Calculated properties

Q: What does r2SCAN give for PdSrAsP (space group Amm2)?
A: The net magnetic moment μ is 0.00 μ_B/atom.

Q: What does r²SCAN+D4 give for ordered W0.25Mo0.75Se0.5S1.5 (space group P-6m2)?
A: The calculated E_gap is 0.77 eV.

Q: What does r2SCAN give for LuGaF6 (space group P21/c)?
A: The cell volume per atom is 14.9 Å³/atom.

Q: What does r2SCAN give for Al2Mn (space group I4/mmm)?
A: The cell volume per atom is 14.4 Å³/atom.